First-principles data

Q: What does r2SCAN+rVV10 give for N substituting for O (site 3 of 4) in SnGe3O8 in Pmmm (1 in 32)?
A: The net μ_spin per cell is 1 μ_B and the maximum local spin moment is 0.678 μ_B.